Simulation summary

| crystal | space group | method | result | experiment |
|---|---|---|---|---|
| Tl3BaCl5 | I4/mmm | an optimally tuned hybrid (PBE-based, with a spin-orbit correction) | calculated excess of the least direct gap over the band gap, by the optimally tuned hybrid 0.13 eV | - |
| K2CN2 | C2/m | HSE06 | calculated band gap 4.7 eV | - |
| LiCu3ZrSe4 | P-43m | PBE | calculated least direct gap 1.51 eV | - |
| LaYN2 | R-3m | PBE | density 6.37 g/cm³; energy above competing phases 45 meV/atom; cohesive energy 6.19 eV/atom | - |
| Zr2TiTe3 | P63/mmc | r2SCAN | density 7.10 g/cm³; cohesive energy 4.76 eV/atom; states at Fermi level 0.20 per eV per atom | - |
| CsIO3 | R3m | PBE | energy of formation -0.9 eV/atom | CsIO3 (phase not stated): formation enthalpy = -525.9 kJ/mol (298 K) |
| YFeN2 | Pnma | r2SCAN | net moment 0.0 μB/atom | - |
| SrLa2Ru | Pnma | r2SCAN | density 5.51 g/cm³; cohesive energy 4.16 eV/atom; states at Fermi level 0.85 per eV per atom | - |